AM05 run on monoclinic ordered Al0.25In0.5Ga0.25Te0.5Se0.5 [C2, No. 5] finished: ΔE_f = -0.25 eV/atom
DFT-PBEsol run on W6C5 [C2/m] finished: ΔE_f = 0.05 eV/atom